First-principles data

transition-state theory on RPBE with r2SCAN+rVV10's prefactor predicts that a single W adatom on Cu(111) with Sb in a quarter of its top layer (remark: not checked against measurements; the adatom is metastable, as it's lower once it enters or rearranges the surface; functionals disagree on its spin; the added element's arrangement is assumed) has a per-path rate constant for hopping in the lowest-barrier direction at 25 °C of 4600 s⁻¹, a per-path rate constant for hopping in the lowest-barrier direction at 100 °C of 290000 s⁻¹, a per-path rate constant for hopping in the lowest-barrier direction at 250 °C of 3.2e+07 s⁻¹ and a per-path rate constant for hopping in the lowest-barrier direction at 400 °C of 4.4e+08 s⁻¹.